TeSe2 (C2), neutral Te interstitial, 24-atom cell
functional: HISS
calculated largest gap near E_F: 1.185 eV
calculated electronic gap between occupied and empty levels: 1.185 eV

Pb₄S₃Se (No. 11), (010) surface plane, film 6.3 angstroms in thickness
functional: DFT-HSE06
E_vac − E_CBM: 3.68 eV